First-principles data

We ran DFT (r2SCAN) on La on Ca's site next to interstitial F in CaF2 in Fm-3m (in its lowest form at each charge) (remark: the supercell may bias an open shell's anisotropy; not checked against measurements) and found that its lowest (most negative or least positive) strain derivative of the formation energy among defect orientations, (001) biaxial tension, charge state +1, Fermi level at the valence band maximum is -139 meV/%, its (dE_f/dε_∥)_max over orientations, (001) biaxial strain, tension positive, q = +1, EF = E_VBM is -125 meV/%, its dE_f/dε for uniaxial stress ∥ [110] (ε > 0 in tension, q = +1, EF = E_VBM, min. over orientations) is -54 meV/% and its max ∂E_form/∂ε for [110] uniaxial stress, tension positive, maximum taken over orientations, charge state q = +1, εF = VBM is -17 meV/%.
We ran hybrid DFT (HSE06) on Ga on Mg's site next to N on O's site in MgO in Fm-3m (in its lowest form at each charge) (remark: the supercell may bias an open shell's anisotropy; not checked against measurements) and found that its lowest (most negative or least positive) strain derivative of the formation energy among defect orientations, (001) biaxial tension, charge state +1, Fermi level at the valence band maximum is -46 meV/%, its (dE_f/dε_∥)_max over orientations, (001) biaxial strain, tension positive, q = +1, EF = E_VBM is -23 meV/%, its dE_f/dε for uniaxial stress ∥ [110] (ε > 0 in tension, q = +1, EF = E_VBM, min. over orientations) is -55 meV/% and its max ∂E_form/∂ε for [110] uniaxial stress, tension positive, maximum taken over orientations, charge state q = +1, εF = VBM is 12 meV/%.
We ran DFT (r2SCAN) on a defect pair of a N-for-O substitution and an Al-for-Ge substitution in α-quartz GeO2 (minimum-energy configuration at every charge state) (remark: the supercell may bias an open shell's anisotropy; not checked against measurements) and found that its rate of change of formation energy with (001) in-plane biaxial tensile strain at charge 0 is -36 meV/%, its rate of change of the formation energy with uniaxial-stress tensile strain along [100], q = 0, lowest value over orientations is -29 meV/% and its strain derivative of the defect formation energy for uniaxial stress along [100] (tensile strain positive), charge state 0, maximum over defect orientations is 12 meV/%.
We ran hybrid DFT (HSE06) on a Hg-for-Sn substitution in rutile SnO2 (minimum-energy configuration at every charge state) (remark: the supercell may bias an open shell's anisotropy; not checked against measurements) and found that its rate of change of formation energy with (001) in-plane biaxial tensile strain at charge 0 is -44 meV/% and its slope of defect formation energy vs. axial tensile strain, uniaxial stress in the [100] direction, q = 0 is -9 meV/%.
We ran hybrid DFT (HSE06) on a defect pair of a Ti-for-Hf substitution and an Al-for-Hf substitution in ordered Hf0.5Zr0.5O2 in Pc (ordered alloy, ground-state structure in each charge state) (remark: the supercell may bias an open shell's anisotropy; not checked against measurements) and found that its slope of defect formation energy vs. (001) biaxial tensile strain, charge state -2, Fermi level at VBM is -21 meV/% and its slope of defect formation energy vs. tensile strain, uniaxial stress along [100], charge -2, Fermi level at the valence band edge is -17 meV/%.
When Ca on Zr's site next to Nb on Zr's site in monoclinic ZrO2 in P21/c (in its lowest form at each charge) is calculated with DFT (r2SCAN) (remark: the supercell may bias an open shell's anisotropy; not checked against measurements), the slope of defect formation energy vs. (001) biaxial tensile strain, charge state -2, Fermi level at VBM is -161 meV/% and the slope of defect formation energy vs. tensile strain, uniaxial stress along [100], charge -2, Fermi level at the valence band edge is -111 meV/%.
We ran hybrid DFT (HSE06) on a defect pair of a Zn-for-Al substitution and a Zn-for-Al substitution in alpha-Al2O3 (minimum-energy configuration at every charge state) (remark: the supercell may bias an open shell's anisotropy; not checked against measurements) and found that its slope of defect formation energy vs. (001) biaxial tensile strain, charge state -1, Fermi level at VBM is -361 meV/%, its dE_f/dε for uniaxial stress ∥ [100] (ε > 0 in tension, q = -1, EF = E_VBM, min. over orientations) is -155 meV/% and its max ∂E_form/∂ε for [100] uniaxial stress, tension positive, maximum taken over orientations, charge state q = -1, εF = VBM is -110 meV/%.
We ran DD-r2SCAN on Zr on Si's site next to a vacancy of O in alpha-quartz SiO2 in P3221 (in its lowest form at each charge) (remark: the supercell may bias an open shell's anisotropy; not checked against measurements) and found that its slope of defect formation energy vs. (001) biaxial tensile strain, charge state -1, Fermi level at VBM is -76 meV/%, its dE_f/dε for uniaxial stress ∥ [100] (ε > 0 in tension, q = -1, EF = E_VBM, min. over orientations) is -58 meV/% and its max ∂E_form/∂ε for [100] uniaxial stress, tension positive, maximum taken over orientations, charge state q = -1, εF = VBM is -4 meV/%.
When Al on Hf's site next to Ta on Hf's site in HfO2 in Pca21 (in its lowest form at each charge) is calculated with DD-r2SCAN (remark: the supercell may bias an open shell's anisotropy; not checked against measurements), the slope of defect formation energy vs. (001) biaxial tensile strain, charge state -1, Fermi level at VBM is 71 meV/% and the slope of defect formation energy vs. tensile strain, uniaxial stress along [100], charge -1, Fermi level at the valence band edge is 14 meV/%.
We ran DD-r2SCAN on a defect pair of a Hf-for-Y substitution and a F-for-O substitution in cubic Y2O3 (minimum-energy configuration at every charge state) (remark: the supercell may bias an open shell's anisotropy; not checked against measurements) and found that its lowest (most negative or least positive) strain derivative of the formation energy among defect orientations, (001) biaxial tension, charge state -1, Fermi level at the valence band maximum is -53 meV/%, its (dE_f/dε_∥)_max over orientations, (001) biaxial strain, tension positive, q = -1, EF = E_VBM is -11 meV/%, its dE_f/dε for uniaxial stress ∥ [110] (ε > 0 in tension, q = -1, EF = E_VBM, min. over orientations) is -46 meV/% and its max ∂E_form/∂ε for [110] uniaxial stress, tension positive, maximum taken over orientations, charge state q = -1, εF = VBM is 31 meV/%.
When a defect pair of a vacancy on the O sublattice and a Hf-for-Al substitution in rhombohedral LaAlO3 in R-3c (minimum-energy configuration at every charge state) is calculated with DD-r2SCAN (remark: rough, as the host's stress is far from linear; the supercell may bias an open shell's anisotropy; not checked against measurements), the slope of defect formation energy vs. (001) biaxial tensile strain, charge state -1, Fermi level at VBM is -270 meV/%, the dE_f/dε for uniaxial stress ∥ [100] (ε > 0 in tension, q = -1, EF = E_VBM, min. over orientations) is -70 meV/% and the max ∂E_form/∂ε for [100] uniaxial stress, tension positive, maximum taken over orientations, charge state q = -1, εF = VBM is -56 meV/%.
When a defect pair of a F-for-O substitution and a Be-for-Ga substitution in monoclinic Ga2O3 (minimum-energy configuration at every charge state) is calculated with hybrid DFT (HSE06) (remark: the supercell may bias an open shell's anisotropy; not checked against measurements), the slope of defect formation energy vs. (001) biaxial tensile strain, charge state +1, Fermi level at VBM is 35 meV/% and the slope of defect formation energy vs. tensile strain, uniaxial stress along [100], charge +1, Fermi level at the valence band edge is -10 meV/%.
When a defect pair of a N-for-O substitution and a N-for-O substitution in cuprite Cu2O (minimum-energy configuration at every charge state) is calculated with DD-r2SCAN (remark: the supercell may bias an open shell's anisotropy; not checked against measurements), the lowest (most negative or least positive) strain derivative of the formation energy among defect orientations, (001) biaxial tension, charge state -1, Fermi level at the valence band maximum is -21 meV/%, the (dE_f/dε_∥)_max over orientations, (001) biaxial strain, tension positive, q = -1, EF = E_VBM is 20 meV/%, the dE_f/dε for uniaxial stress ∥ [110] (ε > 0 in tension, q = -1, EF = E_VBM, min. over orientations) is -6 meV/% and the max ∂E_form/∂ε for [110] uniaxial stress, tension positive, maximum taken over orientations, charge state q = -1, εF = VBM is 6 meV/%.